When a Mn atom (in HMnO; bonded to O, and to 2 O of the surface) of the adsorbed product of the step O-Mn(EtCp)* + H2O → O-Mn(OH)* + EtCpH (earlier: Mn(EtCp)2 binds at O-H and loses EtCp as EtCpH) on α-cristobalite SiO2(101) with 4.9 single silanols per nm² (coverage 0.61 per nm²) is calculated with HSE06 ΔSCF on r2SCAN+rVV10 geometries (remark: its lab check passed, but had no case like this; its calibration, in a metal, may not carry over; the product may have lower forms; less sure, as electrons probably drifted into a level that the hole pulls down; about the mean of a spin-split line; less sure for a transition metal in a compound), the binding energy Eb of the manganese 2p3/2 level with respect to the vacuum level of the surface without adsorbates (calibrated to one measured line) is 648.33 eV.
When the transition state of the second step of aqueous silicon–nitrogen bond cleavage by HF₂⁻ in the silicon nitride model compound Si(OH)₃–NHSiH₃ (no further explicit waters, etchant at 1 mol/L, associative path; at this point: H transfer) is calculated with ωB97M-V/SMD//B3LYP-D4, the Wiberg bond index of the Si–N bond to the leaving group is 0.54, the IAO atomic charge at the Si centre is 1.89 e and the leaving-nitrogen IAO charge is -1.04 e.
When the cyclo[CCCCCHCH](a) → CCCHCHCC(a) step on a Ti₅Si₃(0001) slab with mixed Si–Ti termination is calculated with optB88-vdW//rev-vdW-DF2 (remark: the same calculation in rev-vdW-DF2 missed its lab check; the program warned about an electronic state), the activation energy from the adsorbed reactant is 0.97 eV.
We ran r²SCAN on the C_{B}–V_{B} center in hexagonal boron nitride (at the measured lattice, charge 0, Cs symmetry, atom: the defect's C, with 3 N as neighbours) and found that its largest eigenvalue of the on-site force-constant matrix (all other atoms held fixed) is 68.5 eV/Å², its self-force constant along the middle principal axis with the rest of the lattice frozen is 51.7 eV/Å² and its on-site force constant along the softest direction (all other atoms fixed) is 20.5 eV/Å².